Relaxed structures from a DFT study of B substituting for Si at the Σ9 (221)[1-10] symmetric tilt grain boundary in diamond-cubic Si

They can include metastable forms and reference structures, such as a clean host or a free molecule. Learned potentials proposed many of the starting structures, and made any amorphous part.

A periodic cell (BSi203), relaxed in r2SCAN:
204
Lattice="11.549 0 0 0 11.549 0 0 0 31.0026" pbc="T T T"
Si 2.887 6.936 0.265
Si 6.737 6.935 0.265
Si 10.587 6.936 0.265
Si 0.963 5.621 0.684
Si 4.811 5.622 0.685
Si 8.662 5.622 0.685
Si 4.813 10.052 1.248
Si 8.662 10.052 1.248
Si 0.963 10.055 1.252
Si 2.887 8.791 1.658
Si 6.737 8.79 1.658
Si 10.587 8.791 1.658
Si 2.888 1.535 2.103
Si 6.737 1.536 2.101
Si 10.586 1.535 2.103
Si 0.962 0.333 2.715
Si 4.813 0.328 2.71
Si 8.659 0.328 2.71
Si 0.963 4.839 2.912
Si 4.812 4.84 2.914
Si 8.663 4.84 2.914
Si 2.887 3.544 3.342
Si 6.737 3.546 3.34
Si 10.587 3.544 3.341
Si 2.888 8.053 3.904
Si 6.738 8.05 3.904
Si 10.588 8.053 3.904
Si 0.963 6.747 4.32
Si 4.811 6.748 4.324
Si 8.662 6.748 4.324
Si 0.964 11.232 4.941
Si 4.816 11.222 4.932
Si 8.66 11.222 4.932
Si 2.886 9.943 5.322
Si 6.736 9.932 5.33
Si 10.586 9.943 5.322
Si 2.888 2.896 5.647
Si 6.739 2.896 5.645
Si 10.589 2.896 5.647
Si 0.962 1.647 6.23
Si 4.811 1.64 6.208
Si 8.662 1.64 6.208
Si 0.964 6.099 6.596
Si 4.812 6.098 6.601
Si 8.666 6.099 6.601
Si 2.885 4.799 7.041
Si 6.736 4.801 7.04
Si 10.586 4.799 7.041
Si 2.887 9.316 7.57
Si 6.739 9.297 7.582
Si 10.59 9.317 7.57
Si 0.96 8.027 7.966
Si 4.798 8.018 7.984
Si 8.671 8.018 7.985
Si 0.966 1.019 8.523
Si 4.815 0.998 8.489
Si 8.665 0.999 8.49
Si 6.736 11.244 8.927
Si 2.882 11.252 8.934
Si 10.59 11.252 8.934
Si 2.88 4.159 9.321
Si 6.74 4.161 9.321
Si 10.601 4.159 9.321
Si 0.961 2.913 9.947
Si 4.806 2.903 9.883
Si 8.665 2.904 9.883
Si 0.964 7.392 10.207
Si 4.785 7.389 10.237
Si 8.691 7.389 10.237
Si 6.733 6.131 10.601
Si 2.859 6.087 10.654
Si 10.607 6.086 10.655
Si 2.868 10.635 11.217
Si 6.739 10.589 11.198
Si 10.609 10.634 11.217
Si 0.959 9.291 11.615
Si 4.792 9.307 11.62
Si 8.676 9.306 11.619
Si 4.81 2.241 12.185
Si 8.672 2.242 12.184
Si 0.967 2.496 12.33
Si 6.736 0.948 12.6
Si 2.83 1.024 12.612
Si 10.641 1.022 12.61
Si 6.74 5.436 12.804
Si 2.679 5.324 12.853
Si 10.802 5.326 12.854
B 0.959 4.281 13.393
Si 4.753 4.264 13.386
Si 8.719 4.265 13.387
Si 4.792 8.505 13.838
Si 8.677 8.505 13.838
Si 0.961 8.529 13.852
Si 2.864 7.23 14.224
Si 10.601 7.231 14.224
Si 6.732 7.271 14.248
Si 6.737 0.125 14.808
Si 2.89 0.158 14.805
Si 10.584 0.158 14.805
Si 0.96 10.394 15.226
Si 4.798 10.37 15.221
Si 8.672 10.37 15.221
Si 0.958 4.546 15.487
Si 4.799 4.611 15.746
Si 8.668 4.612 15.746
Si 2.841 5.88 16.139
Si 10.631 5.881 16.139
Si 6.736 5.913 16.166
Si 2.877 1.493 16.732
Si 6.735 1.484 16.727
Si 10.592 1.493 16.732
Si 0.963 2.795 17.049
Si 4.811 2.749 17.131
Si 8.663 2.75 17.13
Si 0.963 10.009 17.583
Si 4.808 10.007 17.58
Si 8.667 10.007 17.58
Si 2.889 11.216 18.189
Si 6.741 11.207 18.187
Si 10.592 11.216 18.189
Si 2.871 6.688 18.361
Si 6.735 6.705 18.385
Si 10.599 6.688 18.362
Si 0.965 7.996 18.815
Si 4.803 7.989 18.804
Si 8.676 7.989 18.803
Si 0.96 3.501 19.322
Si 4.81 3.494 19.374
Si 8.659 3.494 19.374
Si 2.884 4.798 19.789
Si 6.738 4.8 19.797
Si 10.592 4.798 19.789
Si 2.883 0.324 20.405
Si 6.734 0.32 20.404
Si 10.585 0.324 20.405
Si 0.964 1.621 20.766
Si 4.814 1.608 20.794
Si 8.663 1.608 20.794
Si 4.805 8.648 21.11
Si 8.665 8.648 21.11
Si 0.96 8.652 21.117
Si 2.888 9.909 21.685
Si 6.739 9.902 21.678
Si 10.589 9.909 21.685
Si 2.883 5.449 22.066
Si 10.586 5.449 22.067
Si 6.735 5.452 22.072
Si 0.964 6.751 22.514
Si 4.811 6.751 22.512
Si 8.666 6.751 22.512
Si 0.96 2.242 23.021
Si 4.81 2.238 23.04
Si 8.659 2.239 23.04
Si 2.888 3.525 23.439
Si 6.738 3.525 23.443
Si 10.588 3.525 23.439
Si 2.885 10.559 23.965
Si 6.735 10.555 23.96
Si 10.585 10.559 23.965
Si 0.963 0.314 24.398
Si 4.814 0.308 24.407
Si 8.662 0.308 24.407
Si 0.961 7.401 24.796
Si 4.809 7.401 24.794
Si 8.661 7.401 24.794
Si 2.887 8.658 25.361
Si 6.737 8.656 25.359
Si 10.588 8.658 25.361
Si 2.885 4.155 25.687
Si 6.735 4.157 25.689
Si 10.585 4.155 25.687
Si 0.963 5.44 26.08
Si 4.812 5.44 26.079
Si 8.663 5.44 26.079
Si 0.961 0.964 26.679
Si 4.812 0.962 26.683
Si 8.66 0.962 26.684
Si 2.888 2.267 27.104
Si 6.737 2.268 27.105
Si 10.587 2.268 27.104
Si 2.885 9.312 27.666
Si 6.736 9.311 27.665
Si 10.586 9.312 27.666
Si 0.963 10.609 28.095
Si 4.813 10.607 28.096
Si 8.662 10.607 28.096
Si 0.96 6.099 28.3
Si 4.809 6.1 28.3
Si 8.66 6.1 28.3
Si 2.886 7.306 28.907
Si 6.736 7.305 28.906
Si 10.586 7.306 28.907
Si 2.887 3.012 29.348
Si 6.737 3.013 29.349
Si 10.586 3.012 29.348
Si 0.963 4.274 29.761
Si 4.812 4.274 29.762
Si 8.662 4.274 29.762
Si 0.962 11.396 30.324
Si 4.812 11.395 30.323
Si 8.661 11.395 30.323
Si 2.888 1.16 30.745
Si 6.737 1.16 30.744
Si 10.587 1.16 30.745

A periodic cell (BSi203), relaxed in r2SCAN:
204
Lattice="11.549 0 0 0 11.549 0 0 0 31.0026" pbc="T T T"
Si 2.886 6.938 0.267
Si 6.734 6.938 0.269
Si 10.586 6.938 0.269
Si 0.962 5.623 0.689
Si 4.809 5.623 0.689
Si 8.66 5.624 0.688
Si 0.962 10.054 1.25
Si 4.811 10.054 1.25
Si 8.661 10.052 1.252
Si 2.886 8.792 1.659
Si 6.735 8.793 1.662
Si 10.586 8.793 1.662
Si 2.886 1.541 2.111
Si 6.737 1.534 2.106
Si 10.583 1.535 2.106
Si 0.961 0.331 2.71
Si 4.81 0.331 2.71
Si 8.66 0.325 2.717
Si 0.962 4.84 2.917
Si 4.811 4.84 2.916
Si 8.661 4.84 2.914
Si 6.735 3.546 3.342
Si 10.585 3.546 3.342
Si 2.885 3.55 3.357
Si 2.887 8.051 3.903
Si 6.735 8.052 3.907
Si 10.588 8.052 3.908
Si 0.962 6.747 4.326
Si 4.81 6.747 4.326
Si 8.661 6.749 4.323
Si 0.964 11.225 4.931
Si 4.81 11.225 4.931
Si 8.662 11.215 4.941
Si 2.885 9.939 5.319
Si 6.728 9.936 5.331
Si 10.592 9.935 5.332
Si 6.737 2.895 5.645
Si 10.587 2.895 5.646
Si 2.888 2.908 5.669
Si 0.962 1.642 6.21
Si 4.809 1.641 6.209
Si 8.66 1.639 6.207
Si 0.966 6.098 6.604
Si 4.81 6.098 6.603
Si 8.663 6.097 6.599
Si 6.735 4.798 7.04
Si 10.585 4.799 7.04
Si 2.885 4.811 7.079
Si 2.888 9.306 7.565
Si 6.724 9.301 7.581
Si 10.602 9.301 7.582
Si 0.977 8.007 7.996
Si 4.793 8.008 7.995
Si 8.659 8.029 7.965
Si 0.966 0.999 8.488
Si 4.812 0.998 8.487
Si 8.664 0.995 8.487
Si 2.885 11.242 8.925
Si 6.732 11.246 8.928
Si 10.587 11.247 8.928
Si 6.736 4.157 9.32
Si 10.592 4.159 9.321
Si 2.891 4.197 9.377
Si 0.97 2.903 9.881
Si 4.8 2.901 9.88
Si 8.66 2.9 9.88
Si 1.011 7.358 10.245
Si 4.765 7.357 10.243
Si 8.661 7.412 10.21
Si 6.728 6.127 10.597
Si 10.584 6.13 10.598
Si 2.881 6.04 10.863
Si 2.887 10.586 11.197
Si 6.723 10.614 11.205
Si 10.6 10.615 11.205
Si 0.954 9.281 11.611
Si 4.81 9.28 11.611
Si 8.657 9.316 11.615
Si 8.664 2.244 12.183
Si 0.993 2.31 12.195
Si 4.786 2.309 12.194
Si 2.884 0.958 12.585
Si 6.707 0.986 12.607
Si 10.611 0.986 12.608
Si 6.688 5.434 12.801
Si 10.646 5.437 12.801
B 2.895 5.461 12.807
Si 1.181 4.4 13.322
Si 4.595 4.398 13.321
Si 8.663 4.261 13.394
Si 1.003 8.485 13.831
Si 4.766 8.485 13.832
Si 8.658 8.53 13.842
Si 2.881 7.084 14.068
Si 6.724 7.277 14.237
Si 10.588 7.278 14.238
Si 2.886 0.147 14.803
Si 6.72 0.135 14.807
Si 10.601 0.134 14.807
Si 0.979 10.354 15.218
Si 4.79 10.354 15.218
Si 8.659 10.389 15.223
Si 0.984 4.622 15.706
Si 4.782 4.62 15.706
Si 8.658 4.62 15.751
Si 2.885 5.948 16.144
Si 6.72 5.919 16.156
Si 10.598 5.92 16.156
Si 2.884 1.496 16.724
Si 6.725 1.493 16.725
Si 10.592 1.493 16.724
Si 0.965 2.771 17.11
Si 4.807 2.77 17.11
Si 8.661 2.751 17.125
Si 0.963 10.015 17.583
Si 4.809 10.015 17.583
Si 8.661 10.02 17.582
Si 2.889 11.223 18.189
Si 6.736 11.221 18.189
Si 10.592 11.222 18.189
Si 2.884 6.726 18.369
Si 6.73 6.712 18.38
Si 10.587 6.712 18.381
Si 0.963 8.01 18.823
Si 4.813 8.01 18.823
Si 8.662 8.005 18.814
Si 0.96 3.506 19.36
Si 4.806 3.506 19.36
Si 8.658 3.499 19.371
Si 2.887 4.816 19.782
Si 6.736 4.807 19.793
Si 10.586 4.807 19.793
Si 2.883 0.333 20.406
Si 6.731 0.332 20.406
Si 10.584 0.332 20.407
Si 0.963 1.622 20.789
Si 4.811 1.622 20.789
Si 8.661 1.616 20.795
Si 0.958 8.663 21.125
Si 4.809 8.663 21.125
Si 8.658 8.661 21.118
Si 2.887 9.919 21.689
Si 6.738 9.918 21.689
Si 10.586 9.918 21.689
Si 2.883 5.46 22.064
Si 6.733 5.459 22.07
Si 10.583 5.459 22.071
Si 0.962 6.759 22.517
Si 4.811 6.759 22.517
Si 8.661 6.76 22.516
Si 0.958 2.248 23.038
Si 4.808 2.248 23.038
Si 8.657 2.246 23.042
Si 2.887 3.535 23.44
Si 6.736 3.532 23.444
Si 10.586 3.532 23.444
Si 2.883 10.567 23.969
Si 6.733 10.566 23.969
Si 10.582 10.566 23.969
Si 0.961 0.319 24.409
Si 4.811 0.319 24.409
Si 8.661 0.318 24.413
Si 0.959 7.407 24.799
Si 4.808 7.407 24.799
Si 8.658 7.408 24.798
Si 2.886 8.664 25.364
Si 6.735 8.664 25.364
Si 10.586 8.664 25.364
Si 2.884 4.163 25.689
Si 6.733 4.162 25.691
Si 10.583 4.162 25.691
Si 0.961 5.446 26.083
Si 4.811 5.446 26.083
Si 8.66 5.447 26.083
Si 0.959 0.97 26.686
Si 4.809 0.969 26.686
Si 8.659 0.969 26.689
Si 2.886 2.274 27.107
Si 6.735 2.274 27.109
Si 10.585 2.274 27.109
Si 2.884 9.317 27.669
Si 6.733 9.317 27.669
Si 10.584 9.317 27.669
Si 0.961 10.613 28.099
Si 4.81 10.613 28.099
Si 8.66 10.611 28.1
Si 0.958 6.103 28.304
Si 4.808 6.104 28.304
Si 8.658 6.104 28.304
Si 2.884 7.309 28.909
Si 6.734 7.31 28.91
Si 10.584 7.309 28.91
Si 2.885 3.017 29.352
Si 6.735 3.016 29.353
Si 10.584 3.016 29.353
Si 0.961 4.278 29.765
Si 4.81 4.278 29.765
Si 8.66 4.278 29.764
Si 0.961 11.4 30.327
Si 4.809 11.4 30.327
Si 8.66 11.397 30.327
Si 6.737 1.162 30.748
Si 10.584 1.162 30.748
Si 2.886 1.167 30.75

A periodic cell (BSi203), relaxed in r2SCAN:
204
Lattice="11.549 0 0 0 11.549 0 0 0 31.0026" pbc="T T T"
Si 2.887 6.931 0.267
Si 6.736 6.933 0.265
Si 10.584 6.932 0.267
Si 0.961 5.619 0.691
Si 4.812 5.617 0.687
Si 8.659 5.617 0.687
Si 0.962 10.048 1.247
Si 4.811 10.049 1.249
Si 8.662 10.049 1.249
Si 2.886 8.787 1.659
Si 6.736 8.788 1.657
Si 10.586 8.787 1.659
Si 2.885 1.533 2.1
Si 6.736 1.531 2.102
Si 10.586 1.533 2.1
Si 0.961 0.327 2.705
Si 4.809 0.328 2.708
Si 8.661 0.328 2.708
Si 0.962 4.838 2.922
Si 4.813 4.832 2.915
Si 8.66 4.832 2.915
Si 2.886 3.54 3.344
Si 6.736 3.535 3.349
Si 10.585 3.54 3.344
Si 2.887 8.046 3.904
Si 6.737 8.047 3.902
Si 10.587 8.046 3.905
Si 0.962 6.746 4.337
Si 4.811 6.742 4.321
Si 8.661 6.742 4.322
Si 0.963 11.22 4.925
Si 4.811 11.22 4.929
Si 8.664 11.22 4.93
Si 2.884 9.936 5.319
Si 6.736 9.938 5.316
Si 10.586 9.936 5.319
Si 2.887 2.887 5.649
Si 10.588 2.887 5.649
Si 6.738 2.879 5.658
Si 0.961 1.629 6.213
Si 4.804 1.627 6.223
Si 8.667 1.626 6.224
Si 0.964 6.103 6.62
Si 4.813 6.092 6.597
Si 8.663 6.092 6.598
Si 2.885 4.794 7.039
Si 6.736 4.791 7.038
Si 10.587 4.794 7.04
Si 2.885 9.307 7.566
Si 6.738 9.308 7.562
Si 10.592 9.308 7.566
Si 0.96 8.032 8.004
Si 4.809 8.023 7.962
Si 8.661 8.024 7.963
Si 0.965 0.979 8.493
Si 4.801 0.973 8.508
Si 8.678 0.973 8.509
Si 6.735 11.235 8.935
Si 2.869 11.214 8.962
Si 10.602 11.213 8.964
Si 2.888 4.149 9.317
Si 6.74 4.145 9.318
Si 10.592 4.151 9.318
Si 0.961 2.888 9.88
Si 4.806 2.892 9.883
Si 8.665 2.892 9.883
Si 4.809 7.399 10.208
Si 8.668 7.401 10.209
Si 0.965 7.434 10.268
Si 2.873 6.116 10.594
Si 6.734 6.117 10.588
Si 10.594 6.117 10.594
Si 2.841 10.54 11.242
Si 10.636 10.541 11.244
Si 6.738 10.593 11.209
Si 4.804 9.288 11.63
Si 8.663 9.29 11.631
Si 0.958 9.196 11.879
Si 0.965 2.234 12.18
Si 4.799 2.257 12.188
Si 8.68 2.259 12.188
Si 2.882 0.93 12.604
Si 10.586 0.931 12.605
Si 6.735 0.971 12.601
Si 2.867 5.513 12.823
Si 6.742 5.462 12.805
Si 10.619 5.514 12.824
Si 0.964 4.253 13.4
Si 4.791 4.288 13.403
Si 8.686 4.289 13.403
B 0.964 8.535 13.856
Si 4.752 8.51 13.858
Si 8.721 8.511 13.859
Si 2.667 7.416 14.209
Si 10.8 7.418 14.21
Si 6.734 7.293 14.257
Si 2.837 0.087 14.803
Si 10.634 0.087 14.803
Si 6.735 0.156 14.809
Si 0.958 10.171 15.087
Si 4.806 10.39 15.214
Si 8.661 10.391 15.214
Si 0.959 4.63 15.758
Si 4.779 4.663 15.754
Si 8.688 4.663 15.754
Si 2.854 6.006 16.123
Si 10.617 6.006 16.123
Si 6.735 5.935 16.172
Si 2.863 1.476 16.705
Si 6.733 1.528 16.714
Si 10.603 1.476 16.705
Si 0.961 2.76 17.131
Si 4.785 2.769 17.108
Si 8.686 2.769 17.108
Si 0.961 9.971 17.503
Si 4.813 10.024 17.574
Si 8.659 10.025 17.574
Si 2.868 11.2 18.164
Si 6.739 11.241 18.175
Si 10.611 11.2 18.164
Si 2.876 6.719 18.376
Si 6.734 6.72 18.393
Si 10.592 6.72 18.376
Si 0.964 8.018 18.826
Si 4.809 8.014 18.815
Si 8.667 8.014 18.815
Si 0.958 3.501 19.373
Si 4.8 3.497 19.361
Si 8.666 3.497 19.361
Si 2.887 4.811 19.787
Si 6.737 4.799 19.784
Si 10.587 4.812 19.787
Si 2.874 0.318 20.386
Si 6.732 0.332 20.398
Si 10.59 0.318 20.386
Si 0.962 1.612 20.79
Si 4.804 1.609 20.781
Si 8.669 1.609 20.781
Si 0.959 8.661 21.125
Si 4.808 8.661 21.119
Si 8.659 8.661 21.119
Si 2.887 9.917 21.687
Si 6.738 9.918 21.683
Si 10.588 9.917 21.687
Si 2.884 5.457 22.066
Si 6.734 5.451 22.063
Si 10.583 5.457 22.066
Si 0.963 6.756 22.516
Si 4.814 6.755 22.511
Si 8.661 6.755 22.511
Si 0.958 2.241 23.037
Si 4.804 2.239 23.031
Si 8.661 2.239 23.03
Si 2.886 3.529 23.438
Si 6.737 3.523 23.434
Si 10.587 3.529 23.438
Si 2.884 10.564 23.967
Si 6.733 10.564 23.964
Si 10.583 10.564 23.967
Si 0.962 0.314 24.409
Si 4.811 0.315 24.407
Si 8.661 0.315 24.407
Si 0.959 7.402 24.797
Si 4.809 7.402 24.793
Si 8.657 7.403 24.794
Si 2.887 8.659 25.36
Si 6.736 8.66 25.359
Si 10.585 8.659 25.36
Si 2.884 4.158 25.686
Si 6.733 4.155 25.683
Si 10.583 4.158 25.686
Si 0.961 5.441 26.082
Si 4.812 5.441 26.078
Si 8.66 5.441 26.078
Si 0.96 0.965 26.685
Si 4.809 0.965 26.684
Si 8.659 0.965 26.684
Si 2.886 2.27 27.105
Si 6.736 2.269 27.104
Si 10.585 2.27 27.104
Si 2.885 9.312 27.666
Si 6.734 9.312 27.665
Si 10.583 9.312 27.666
Si 0.961 10.607 28.095
Si 4.811 10.607 28.096
Si 8.66 10.607 28.096
Si 0.959 6.098 28.303
Si 4.809 6.098 28.3
Si 8.658 6.098 28.3
Si 2.885 7.304 28.908
Si 6.734 7.304 28.906
Si 10.583 7.304 28.908
Si 2.885 3.013 29.349
Si 6.735 3.012 29.348
Si 10.585 3.013 29.349
Si 0.961 4.273 29.766
Si 4.811 4.273 29.761
Si 8.66 4.273 29.761
Si 0.961 11.393 30.322
Si 4.811 11.393 30.323
Si 8.66 11.393 30.323
Si 2.886 1.159 30.742
Si 6.736 1.159 30.744
Si 10.585 1.159 30.742

A periodic cell (BSi203), relaxed in r2SCAN:
204
Lattice="11.549 0 0 0 11.549 0 0 0 31.0026" pbc="T T T"
Si 2.889 6.931 0.263
Si 6.738 6.933 0.263
Si 10.588 6.933 0.262
Si 0.964 5.617 0.684
Si 4.813 5.617 0.684
Si 8.663 5.619 0.683
Si 0.965 10.049 1.244
Si 4.813 10.049 1.244
Si 8.664 10.048 1.245
Si 2.889 8.787 1.654
Si 6.738 8.787 1.655
Si 10.589 8.787 1.655
Si 2.889 1.536 2.1
Si 6.738 1.532 2.097
Si 10.587 1.532 2.097
Si 0.963 0.328 2.703
Si 4.812 0.328 2.703
Si 8.662 0.327 2.704
Si 0.963 4.832 2.912
Si 4.814 4.832 2.913
Si 8.664 4.833 2.91
Si 2.888 3.541 3.348
Si 6.739 3.538 3.342
Si 10.586 3.538 3.342
Si 2.889 8.044 3.898
Si 6.738 8.045 3.9
Si 10.589 8.045 3.9
Si 0.964 6.74 4.321
Si 4.813 6.74 4.321
Si 8.663 6.741 4.319
Si 0.965 11.22 4.923
Si 4.813 11.22 4.923
Si 8.664 11.218 4.925
Si 2.887 9.935 5.311
Si 6.736 9.936 5.314
Si 10.587 9.936 5.314
Si 6.742 2.883 5.648
Si 10.586 2.883 5.648
Si 2.889 2.892 5.658
Si 0.962 1.63 6.212
Si 4.812 1.63 6.211
Si 8.662 1.622 6.221
Si 0.965 6.09 6.598
Si 4.814 6.089 6.598
Si 8.664 6.089 6.595
Si 6.737 4.789 7.038
Si 10.586 4.789 7.038
Si 2.887 4.796 7.058
Si 2.889 9.305 7.556
Si 6.737 9.305 7.561
Si 10.591 9.305 7.561
Si 0.961 8.02 7.962
Si 4.81 8.02 7.963
Si 8.66 8.021 7.96
Si 0.966 0.982 8.492
Si 4.813 0.982 8.492
Si 8.665 0.966 8.507
Si 2.886 11.228 8.932
Si 6.725 11.219 8.949
Si 10.596 11.219 8.949
Si 6.741 4.143 9.318
Si 10.59 4.144 9.319
Si 2.891 4.16 9.349
Si 0.964 2.888 9.882
Si 4.808 2.888 9.883
Si 8.661 2.882 9.885
Si 0.973 7.398 10.208
Si 4.806 7.396 10.208
Si 8.663 7.396 10.207
Si 6.73 6.111 10.594
Si 10.587 6.112 10.594
Si 2.883 6.118 10.652
Si 2.888 10.564 11.203
Si 6.709 10.561 11.229
Si 10.615 10.56 11.23
Si 8.657 9.283 11.63
Si 0.984 9.238 11.685
Si 4.782 9.238 11.684
Si 8.664 2.227 12.187
Si 0.98 2.257 12.187
Si 4.798 2.258 12.187
Si 2.884 0.931 12.602
Si 6.718 0.944 12.607
Si 10.599 0.943 12.606
Si 6.737 5.45 12.81
Si 10.599 5.451 12.81
Si 2.893 5.646 12.932
Si 8.664 4.247 13.404
Si 0.999 4.287 13.399
Si 4.778 4.288 13.4
Si 1.183 8.367 13.903
Si 4.586 8.365 13.903
Si 8.658 8.51 13.86
B 2.88 7.241 14.234
Si 6.671 7.288 14.254
Si 10.641 7.29 14.255
Si 2.885 0.128 14.821
Si 6.705 0.103 14.806
Si 10.615 0.103 14.806
Si 0.99 10.306 15.208
Si 4.777 10.306 15.207
Si 8.658 10.382 15.224
Si 0.992 4.658 15.749
Si 4.773 4.658 15.75
Si 8.658 4.614 15.758
Si 2.885 6.094 15.965
Si 6.732 5.923 16.165
Si 10.588 5.924 16.165
Si 2.883 1.497 16.728
Si 6.712 1.494 16.708
Si 10.604 1.493 16.708
Si 8.66 2.736 17.115
Si 0.973 2.781 17.119
Si 4.798 2.781 17.119
Si 0.965 10.015 17.579
Si 4.807 10.014 17.578
Si 8.661 10.027 17.584
Si 2.89 11.223 18.19
Si 6.731 11.228 18.182
Si 10.598 11.228 18.182
Si 2.884 6.727 18.279
Si 6.732 6.72 18.384
Si 10.586 6.72 18.384
Si 0.976 8.008 18.811
Si 4.802 8.008 18.811
Si 8.663 8.014 18.818
Si 0.963 3.509 19.365
Si 4.805 3.508 19.365
Si 8.659 3.494 19.36
Si 2.888 4.835 19.74
Si 6.74 4.808 19.787
Si 10.586 4.808 19.787
Si 2.884 0.333 20.406
Si 6.73 0.334 20.401
Si 10.586 0.334 20.401
Si 0.965 1.624 20.79
Si 4.811 1.623 20.79
Si 8.663 1.616 20.79
Si 0.963 8.66 21.114
Si 4.807 8.66 21.113
Si 8.66 8.665 21.119
Si 2.889 9.918 21.686
Si 6.735 9.919 21.681
Si 10.592 9.919 21.681
Si 2.885 5.467 22.034
Si 6.737 5.458 22.064
Si 10.584 5.458 22.065
Si 0.965 6.759 22.507
Si 4.813 6.759 22.507
Si 8.664 6.76 22.512
Si 0.961 2.249 23.036
Si 4.809 2.249 23.036
Si 8.659 2.246 23.037
Si 2.889 3.542 23.422
Si 6.739 3.533 23.439
Si 10.588 3.533 23.439
Si 2.886 10.566 23.965
Si 6.734 10.566 23.962
Si 10.587 10.566 23.962
Si 0.965 0.319 24.405
Si 4.813 0.319 24.405
Si 8.663 0.316 24.405
Si 0.962 7.405 24.79
Si 4.81 7.405 24.79
Si 8.661 7.407 24.793
Si 2.889 8.662 25.358
Si 6.737 8.663 25.357
Si 10.589 8.663 25.357
Si 2.886 4.165 25.674
Si 6.736 4.162 25.686
Si 10.585 4.162 25.686
Si 0.964 5.446 26.076
Si 4.813 5.445 26.076
Si 8.663 5.446 26.078
Si 0.963 0.968 26.681
Si 4.812 0.968 26.681
Si 8.662 0.967 26.681
Si 2.889 2.275 27.095
Si 6.739 2.272 27.101
Si 10.588 2.272 27.101
Si 2.887 9.314 27.664
Si 6.736 9.315 27.663
Si 10.587 9.315 27.663
Si 0.965 10.611 28.092
Si 4.813 10.611 28.093
Si 8.663 10.609 28.092
Si 0.962 6.101 28.298
Si 4.811 6.101 28.298
Si 8.661 6.102 28.299
Si 2.888 7.306 28.905
Si 6.737 7.307 28.904
Si 10.588 7.307 28.904
Si 2.888 3.015 29.342
Si 6.738 3.014 29.346
Si 10.587 3.013 29.346
Si 0.964 4.275 29.758
Si 4.813 4.274 29.758
Si 8.663 4.275 29.758
Si 0.964 11.395 30.32
Si 4.813 11.396 30.32
Si 8.663 11.393 30.32
Si 2.889 1.163 30.739
Si 6.739 1.16 30.74
Si 10.588 1.159 30.74
